amorphous 1:3:2 indium-gallium-zinc oxide, O atom (bonded to 4 Zn at 1.93 to 2.00 Å), quenched structure 7, no defects / HSE06 on r²SCAN geometries (remark: such values missed their lab check; a learned potential made the glass) / ¹⁷O quadrupole coupling C_Q (eQV_zz/h) -1.80 MHz
amorphous In-Ga oxide (In:Ga = 1:1), O atom (bonded to 1 In and 2 Ga; 3.10 Å from the defect) at interstitial H (charge +1; as a hydroxyl; nearest metals In at 2.7 Å, Ga at 2.7 Å, In at 2.7 Å, Ga at 2.8 Å and In at 2.9 Å) / LAK on r²SCAN geometries (remark: such values missed their lab check; a learned potential made the glass; includes a lasting rearrangement of the glass) / ¹⁷O quadrupole coupling C_Q (eQV_zz/h) 3.35 MHz
amorphous ternary oxide containing indium and zinc in a mole ratio of 1 to 5, O atom (bonded to 1 In and 3 Zn; 2.47 Å from the defect) at interstitial H (charge +1; as a hydroxyl; nearest metals Zn at 2.4 Å, Zn at 2.4 Å, Zn at 2.6 Å, Zn at 2.7 Å and Zn at 2.7 Å) / HSE06 on r²SCAN geometries (remark: such values missed their lab check; a learned potential made the glass) / ¹⁷O quadrupole coupling C_Q (eQV_zz/h) 3.09 MHz
amorphous 5:1:6 indium-gallium-zinc oxide, O atom (bonded to 3 In and 1 Zn; 3.76 Å from the defect) at interstitial H (charge -1; as H on metal; nearest metals Zn at 1.7 Å, In at 2.0 Å, In at 2.8 Å, In at 3.0 Å and Zn at 3.1 Å) / r²SCAN (remark: such values missed their lab check; a learned potential made the glass; usually not the lowest form at this charge) / ¹⁷O quadrupole coupling C_Q (eQV_zz/h) -2.47 MHz / electric field gradient asymmetry parameter 0.61